Relaxed structures from a DFT study of a Ge vacancy near the interface of HfO2/SiO2 on Si0.75Ge0.25(001) strained to Si

They can include metastable forms and reference structures, such as a clean host or a free molecule. Learned potentials proposed many of the starting structures, and made any amorphous part.

A periodic cell (Ge43H8Hf66O260Si200, charge -2), relaxed in HSE06:
577
Lattice="10.8885 10.8885 0 -10.8885 10.8885 0 1.0626 -0.3853 38.1647" pbc="T T T"
O -2.549 8.089 0.12
O -8.012 13.607 0.081
O 2.817 13.651 0.101
O -2.519 18.954 0.148
Si -1.389 9.223 0.246
Si -1.394 20.126 0.234
Si 2.012 7.034 0.32
Si 4.099 9.343 0.294
Si -6.818 14.71 0.257
Si 4.043 14.72 0.257
Si 2.057 17.948 0.329
Si 1.629 1.709 0.354
Si -3.668 6.959 0.436
Si -6.719 9.365 0.393
Si 1.608 12.594 0.371
Si -3.647 17.823 0.438
Si -1.746 3.521 0.509
Si 7.499 12.653 0.518
Si -3.369 12.604 0.58
Si -1.703 14.333 0.612
Si 0.268 8.101 1.539
Ge 2.852 10.902 1.547
Si 0.284 19.02 1.523
Ge 5.617 8.142 1.65
Ge -8.023 10.92 1.592
Si 5.677 13.634 1.631
Ge -2.572 5.351 1.737
Si 3.082 5.467 1.652
Si -2.347 10.85 1.731
Si 8.51 10.902 1.657
Si -5.191 13.618 1.654
Si 3.059 16.357 1.668
Ge 0.085 2.729 1.772
Ge -5.201 8.163 1.771
Ge -2.549 16.212 1.765
Ge 0.085 13.476 1.915
Si 4.295 12.236 2.945
Ge 1.577 4.176 3.018
Si -1.084 6.746 2.968
Si -9.357 9.514 3.003
Si 1.539 9.51 2.991
Ge 7.016 9.59 2.996
Si -6.542 12.216 2.992
Ge 1.55 15.056 3.024
Si -1.051 17.649 2.963
Si -3.982 4.082 3.139
Si -6.558 6.771 3.133
Si 4.361 6.759 3.117
Si -1.122 1.275 3.178
Ge -3.711 9.512 3.186
Si -3.935 14.913 3.181
Si -1.074 11.963 3.362
Si 2.919 8.161 4.346
Ge -2.472 19.018 4.348
Si -2.542 2.711 4.423
Si 0.221 5.5 4.423
Si -7.968 8.186 4.392
Si -5.209 10.894 4.437
Si 5.605 10.913 4.387
Ge -7.929 13.594 4.371
Ge 2.932 13.593 4.372
Si -5.243 5.456 4.53
Si -10.63 10.838 4.484
Si -2.516 13.505 4.475
Si -5.221 16.319 4.523
Si 0.198 16.366 4.455
Ge -2.196 8.118 4.624
Si 0.29 10.546 4.729
Si 1.359 7.066 5.722
Si 6.97 12.255 5.742
Si 1.582 1.369 5.811
Si -1.17 4.118 5.766
Si 4.212 4.141 5.797
Si -3.844 6.815 5.814
Si -6.595 9.536 5.787
Si 4.254 9.543 5.759
Si 1.585 12.214 5.791
Si -1.156 14.948 5.791
Si 4.255 14.974 5.784
Si -3.85 17.704 5.823
Si 1.563 17.727 5.757
Si -1.15 20.396 5.772
Si -3.828 12.156 5.852
Si -0.335 8.739 6.435
Si 0.192 2.754 7.141
Ge 2.776 5.603 7.087
Si 5.638 8.195 7.142
Ge -2.317 10.661 7.081
Ge 8.347 10.888 7.123
Ge -5.279 13.597 7.127
Ge 5.611 13.603 7.147
Si -2.492 5.492 7.178
Si -5.211 8.195 7.173
Si -7.93 10.93 7.167
Si 2.942 10.925 7.181
Si 0.201 13.58 7.164
Si -2.489 16.342 7.168
Ge 2.903 16.356 7.162
Ge 0.178 19.029 7.171
Si -1.169 7.074 8.31
Ge 1.306 9.541 8.262
Si -1.166 1.383 8.5
Ge -3.895 4.128 8.533
Si 1.492 4.179 8.504
Si -6.573 6.823 8.526
Si 4.247 6.851 8.496
Si 6.986 9.538 8.539
Ge -9.332 9.573 8.539
Si -3.885 9.594 8.543
Si -1.214 12.243 8.505
Ge -3.933 15.024 8.534
Si 1.524 14.981 8.533
Si -6.627 12.292 8.576
Si 4.281 12.256 8.574
Si -1.18 17.681 8.588
Si 0.121 5.617 9.774
Ge 2.809 8.245 9.791
Si 2.899 2.848 9.853
Si -5.272 5.475 9.934
Si 5.57 5.503 9.901
Ge -7.933 8.176 9.942
Si -2.555 8.2 9.88
Si 8.339 8.19 9.918
Si -5.229 10.942 9.913
Si 0.129 10.899 9.852
Si 5.672 10.921 9.918
Si 11.015 10.907 9.89
Ge -2.557 13.605 9.926
Ge 8.344 13.597 9.935
Si 2.933 13.681 9.888
Si 0.195 16.333 9.938
Si 1.521 1.438 11.09
Si 1.523 12.277 11.091
Si -1.204 4.216 11.172
Si 6.939 6.847 11.243
Si -3.918 6.858 11.242
Si 1.506 6.851 11.239
Si 4.279 9.564 11.189
Si 4.266 4.144 11.319
Si -6.539 9.585 11.266
Si -1.226 9.566 11.293
Si 9.67 9.559 11.324
Si -1.217 15.014 11.263
Si 4.287 15.011 11.337
Si 1.544 17.702 11.311
Si 6.983 12.239 11.378
Si -3.918 12.254 11.374
Ge 0.134 2.738 12.466
Ge -7.968 11.027 12.468
Ge 2.93 11.007 12.474
Ge 0.146 13.549 12.508
Ge -2.582 5.503 12.646
Si 2.924 5.579 12.637
Si 0.168 8.207 12.63
Ge -5.224 8.207 12.719
Ge 5.615 8.212 12.678
Si -5.265 13.648 12.724
Si 5.639 13.632 12.74
Ge -2.595 16.388 12.655
Si 2.957 16.432 12.69
Si 0.18 19.083 12.653
Si -2.575 10.877 12.762
Si 8.317 10.88 12.775
Ge 1.536 4.112 13.84
Si -9.276 9.619 13.837
Si 1.61 9.605 13.837
Ge 1.535 14.969 13.856
Si -1.176 6.875 14.036
Si -6.634 12.247 14.035
Si -1.147 12.216 14.034
Si 4.26 12.231 14.041
Si 9.75 12.256 14.002
Si -1.183 17.755 14.043
Si 4.196 6.929 14.142
Si -3.938 15.009 14.12
Si 6.965 15.016 14.116
Si -6.674 6.933 14.165
Ge -3.876 9.541 14.318
Ge 6.99 9.529 14.293
Si 0.522 0.215 15.249
Si 2.61 2.531 15.188
Si -0.01 5.235 15.189
Si 2.611 13.396 15.203
Si -0.015 16.108 15.187
Si -2.205 2.996 15.28
Si -7.658 8.799 15.308
Si 3.225 8.787 15.31
Si 0.523 11.079 15.265
Si -2.213 13.87 15.279
Si -5.058 5.776 15.42
Si 5.811 5.771 15.41
Si -5.861 10.446 15.351
Si 5.024 10.431 15.357
Si -2.659 7.848 15.602
Si 8.213 7.843 15.594
O 1.536 1.412 15.705
O 1.539 12.276 15.722
O -1.104 4.125 15.77
O -1.117 15.006 15.765
O -3.842 6.764 15.881
O 7.026 6.764 15.865
H 0.745 5.837 16.309
H 0.737 16.715 16.306
O 3.033 3.316 16.55
O -2.754 13.112 16.631
O 8.145 13.117 16.627
O 3.041 14.184 16.561
O 0.283 10.264 16.681
O 0.275 21.18 16.667
O 5.119 5.398 16.846
O 2.457 8.666 16.796
H 5.273 10.847 16.769
H -5.632 10.872 16.763
O 5.134 16.276 16.849
O 2.446 19.575 16.787
O -2.009 8.081 17.109
O -2.033 18.964 17.105
Si 1.26 9.382 17.641
Si 1.246 20.289 17.628
Si 2.57 3.399 18.089
Si -3.041 13.614 18.134
Si 7.851 13.607 18.133
Si 2.572 14.283 18.096
O -4.44 14.426 18.083
O 6.448 14.411 18.092
O 1.052 4 18.222
O -0.862 5.933 18.174
O 1.054 14.888 18.221
O -0.859 16.826 18.17
Si 5.297 4.656 18.254
Si -1.112 7.522 18.34
Si 5.302 15.535 18.258
Si -1.123 18.414 18.332
O 0.299 19.181 18.335
O 0.316 8.277 18.358
O -1.682 3.488 18.625
O -1.682 14.381 18.62
O -8.242 12.817 18.733
O 2.648 12.817 18.749
O 3.806 4.231 18.763
Si -0.403 4.502 18.788
O -8.959 10.288 18.803
O 1.946 10.28 18.808
O 3.808 15.12 18.766
Si -0.402 15.394 18.785
O -3.402 12.385 19.101
O 7.497 12.371 19.094
O -4.961 5.572 19.441
O 5.921 5.578 19.439
Si -8.853 11.66 19.652
Si 2.039 11.651 19.659
O -1.876 7.768 19.786
O -1.879 18.658 19.783
O 0.533 1.273 20.042
O 0.534 12.146 20.043
O -4.24 10.086 20.13
O 6.651 10.082 20.131
O -0.19 4.713 20.369
Si -3.372 11.446 20.397
Si 7.521 11.442 20.397
O -0.191 15.603 20.366
O -1.787 11.137 20.634
O 9.106 11.136 20.638
Si -4.527 16.078 20.948
Si -4.524 5.188 20.951
O -7.99 11.477 21.004
O 2.899 11.47 21.013
Si -0.512 1.029 21.218
O -3.085 4.536 21.248
Si -0.515 11.915 21.218
O -3.086 15.426 21.242
Si -1.705 7.989 21.381
Hf -4.903 8.795 21.441
Hf 5.985 8.795 21.443
Si -1.706 18.877 21.379
O -5.63 15.056 21.59
O 5.259 15.055 21.592
O -4.531 6.657 21.66
O 6.356 6.658 21.66
O 3.23 5.769 21.832
O -0.551 8.944 21.798
O -3.85 12.116 21.78
O 7.04 12.114 21.779
O 3.231 16.655 21.832
O -0.551 19.832 21.796
Hf -1.191 4.463 21.977
O -6.743 8.232 22.049
Hf -1.192 15.35 21.974
O -0.868 2.411 22.065
O 4.143 8.234 22.052
O -0.869 13.299 22.062
O -1.588 6.572 22.224
O -3.056 8.554 22.195
O 7.832 8.554 22.195
O -1.589 17.46 22.221
O 2.834 3.156 22.326
O 1.547 7.714 22.317
O 2.836 14.043 22.329
O 1.548 18.603 22.313
Si 3.869 4.377 22.35
Si 3.87 15.265 22.352
O 0.157 0.282 22.493
Si 3.005 7.196 22.538
O 0.149 11.169 22.497
Si 3.006 18.084 22.536
O -5.477 10.253 22.73
O 5.41 10.254 22.732
Hf -7.774 11.929 22.91
Hf 3.116 11.928 22.917
O 0.373 4.804 23.31
Hf 0.689 9.241 23.299
O 0.372 15.691 23.308
Hf 0.69 20.129 23.295
O -8.299 9.968 23.439
O 2.588 9.967 23.444
Hf -3.328 6.629 23.48
Hf -3.327 17.517 23.479
Hf -4.324 11.739 23.671
Hf 6.566 11.739 23.671
O -6.02 12.815 23.726
O 4.87 12.816 23.729
O 1.577 1.823 23.88
O 1.575 12.711 23.88
O 3.827 4.604 24.006
O -4.433 5.005 23.988
O 3.826 15.493 24.007
O -4.432 15.893 23.988
Hf -0.461 1.547 24.11
O -2.049 4.864 24.108
Hf -0.462 12.434 24.112
O -2.049 15.752 24.105
O 3.336 7.213 24.209
O -5.02 7.601 24.214
O 5.868 7.602 24.214
O -2.494 12.868 24.161
O 8.394 12.868 24.161
O 3.336 18.102 24.207
Hf 1.831 3.832 24.337
Hf -6.452 9.196 24.285
Hf 4.437 9.196 24.287
Hf 1.831 14.72 24.336
O 0.561 7.83 24.828
O 0.562 18.718 24.824
Hf -0.478 6.033 24.888
O -2.176 7.434 24.941
O -0.253 10.615 24.9
O 10.633 10.614 24.895
Hf -0.478 16.921 24.886
O -2.176 18.322 24.941
O -4.673 10.154 25.046
O 6.216 10.154 25.047
Hf 5.031 5.913 25.155
O -7.182 11.209 25.238
O 3.707 11.21 25.241
Hf -3.402 14.493 25.177
Hf 7.486 14.493 25.177
Hf 5.03 16.802 25.155
O 0.107 3.06 25.422
O 0.107 13.949 25.423
O 1.363 5.484 25.615
O 1.363 16.372 25.613
O -4.329 12.565 25.677
O 6.56 12.564 25.678
Hf -6.366 13.066 25.863
Hf 4.523 13.066 25.866
O 2.704 3.005 26.051
O 2.703 13.893 26.051
O -5.317 14.889 26.093
O 5.571 14.89 26.094
Hf 2.147 7.312 26.175
O -7.188 8.768 26.187
O 3.702 8.768 26.189
Hf 2.147 18.2 26.173
O -4.199 6.261 26.495
O 6.689 6.261 26.495
O 3.742 6.018 26.67
O -2.283 9.761 26.682
O 8.605 9.759 26.68
O 3.742 16.908 26.671
O -1.111 5.993 26.766
O -1.11 16.881 26.765
Hf -2.594 7.572 26.943
Hf 8.295 7.571 26.944
Hf -4.068 10.64 26.908
Hf 6.822 10.639 26.909
O 1.455 0.766 27.02
O 1.277 9.115 27.041
Hf -0.364 10.422 26.957
Hf 10.524 10.423 26.951
O 1.457 11.655 27.026
O 1.275 20.002 27.037
O -2.913 3.747 27.071
Hf -7.872 10.461 27.079
Hf 3.017 10.461 27.084
O -2.912 14.633 27.072
O -0.963 1.449 27.207
O -0.96 12.338 27.21
Hf 0.933 2.704 27.326
Hf 0.933 13.592 27.325
O -6.199 11.782 27.509
O 4.688 11.783 27.512
O -4.39 8.822 27.721
O 6.497 8.824 27.724
Hf -4.384 4.91 28.064
Hf -4.382 15.798 28.063
O 1.939 6.895 28.231
O -0.92 7.925 28.185
O 1.937 17.783 28.229
O -0.921 18.812 28.186
O -3.631 12.024 28.335
O 7.255 12.023 28.337
O -0.509 3.908 28.361
O -0.508 14.796 28.363
O 2.238 3.776 28.482
Hf -2.019 13.379 28.548
Hf 8.867 13.379 28.544
O 2.237 14.665 28.483
O -5.982 14.565 28.636
O 4.904 14.565 28.638
Hf 3.374 5.46 28.659
O -2.87 6.168 28.71
Hf 3.373 16.349 28.661
O -2.868 17.053 28.709
Hf -0.937 5.85 28.914
Hf -0.936 16.738 28.913
O -5.676 6.393 29.008
O 5.212 6.393 29.006
O -8.121 9.711 29.042
O 2.77 9.708 29.047
O -0.269 10.319 29.034
O 10.618 10.319 29.028
Hf 0.825 8.499 29.147
Hf 0.825 19.388 29.143
Hf -5.293 12.763 29.367
Hf 5.591 12.761 29.37
O 0.919 1.861 29.518
O 0.915 12.75 29.527
Hf -5.119 8.331 29.555
Hf 5.762 8.33 29.558
O -3.591 14.345 29.575
O 7.296 14.346 29.573
O -5.481 10.483 29.811
O 5.404 10.484 29.819
O -7.16 12.39 30.053
O 3.723 12.39 30.058
O 0.174 6.921 30.271
O 0.175 17.81 30.271
Hf 2.355 2.961 30.369
O -1.627 12.742 30.43
O 9.265 12.746 30.425
Hf 2.351 13.852 30.371
O 2.894 5.089 30.539
O -3.509 8.218 30.54
O 7.372 8.198 30.538
O 2.887 15.983 30.54
Hf -7.276 10.363 30.689
Hf 3.61 10.361 30.699
Hf 10.891 11.362 30.745
Hf 0.002 11.36 30.754
O -1.342 4.63 30.925
O -1.343 15.516 30.928
O 0.89 20.233 31.047
O -6.472 8.479 31.055
O 4.416 8.478 31.064
O 0.892 9.342 31.052
O -5.031 13.365 31.408
O 5.852 13.371 31.408
Hf -2.959 14.112 31.574
Hf 7.928 14.117 31.568
O 1.944 0.834 31.756
O 1.066 3.669 31.831
O 1.942 11.716 31.769
O 1.064 14.558 31.837
Si -0.303 4.476 32.143
Si -3.17 8.397 32.108
Si 7.716 8.391 32.103
Si -0.305 15.364 32.148
O 3.52 3.373 32.226
O -3.819 4.909 32.245
O 3.513 14.264 32.222
O -3.816 15.794 32.248
Hf 0.276 7.851 32.327
O -1.712 18.717 32.349
Hf 0.276 18.74 32.319
O 2.405 7.196 32.424
O -1.713 7.828 32.352
O -1.006 10.976 32.446
O 9.881 10.974 32.435
O 2.403 18.087 32.42
O -3.413 9.937 32.5
O 7.473 9.936 32.475
Hf 2.523 5.17 32.631
Hf 2.521 16.062 32.635
Si -6.053 13.465 32.683
Si 4.828 13.471 32.681
O 0.359 5.796 32.778
O -3.068 12.577 32.8
O 7.816 12.577 32.786
O 0.357 16.685 32.782
O -4.378 7.575 32.915
O 6.517 7.573 32.925
O -7.686 9.823 32.851
O 3.209 9.822 32.867
O -6.638 11.98 33.016
O 4.246 11.987 33.024
O 4.742 5.938 33.113
Hf -6.828 7.941 33.128
Hf 4.057 7.935 33.143
Si -2.47 11.122 33.11
Si 8.413 11.12 33.09
Si -8.15 11.347 33.15
O 4.736 16.831 33.104
Si 2.738 11.344 33.163
O -1.109 3.57 33.251
Si -4.505 5.926 33.26
Si 6.39 5.923 33.266
O -1.112 14.458 33.256
O -5.445 14.155 34.023
O 5.426 14.176 34.018
O 0.29 8.698 34.109
O 0.288 19.588 34.103
O 1.921 0.769 34.462
O 1.92 11.649 34.479
O 2.453 5.18 34.581
O 2.463 16.089 34.587
O -3.698 5.826 34.666
O -2.607 10.934 34.727
O 8.264 10.929 34.705
O -3.685 16.705 34.67
Si -0.897 3.408 34.919
Si -0.894 14.292 34.923
O 3.418 7.585 34.982
O 3.425 18.503 34.974
O 0.635 2.86 35.243
O 0.635 13.75 35.244
O -1.624 7.434 35.404
O 8.806 13.348 35.423
O -2.076 13.351 35.447
O -1.62 18.317 35.406
O 3.504 2.495 35.486
O -1.271 4.879 35.454
O 3.491 13.384 35.49
O -1.247 15.765 35.463
Si -0.132 19.002 35.543
Si 1.97 1.926 35.613
Si -2.408 6.04 35.649
Si 2.445 6.421 35.618
Si -0.133 8.112 35.551
Si 1.96 12.812 35.624
Si -5.758 13.638 35.561
Si 5.114 13.648 35.553
Si -2.393 16.917 35.649
Si 2.459 17.338 35.614
Si 7.811 12.095 35.731
O -4.667 12.416 35.688
O 6.202 12.425 35.655
Si -3.056 12.089 35.768
O 0.935 6.945 35.864
O 0.946 17.849 35.869
O -0.061 9.168 36.802
O -5.426 14.629 36.806
O 5.441 14.629 36.806
O -0.075 20.063 36.793
O 1.895 1.213 37.056
O 2.843 5.845 37.077
O -3.046 5.986 37.132
O 1.865 12.123 37.076
O -3.014 16.847 37.136
O 2.879 16.789 37.076
H 5.809 9.518 37.24
O 8.115 11.627 37.228
H -0.211 3.557 37.341
O -2.732 11.619 37.262
H -4.997 9.552 37.353
H -0.106 14.326 37.45
O -6.737 7.859 38.048
O 4.049 7.861 37.978
